DFT results

formula; system; functional; remark; segregation energy from a substitutional site in bulk IrAl (negative if bound) [eV]
Mg substituting for Ir at the Σ5 (310)[001] symmetric tilt grain boundary in IrAl with the CsCl structure; substituting on the most compressed Ir site, one solute atom per 0.85 nm²; DFT (r2SCAN); not checked against measurements; -0.02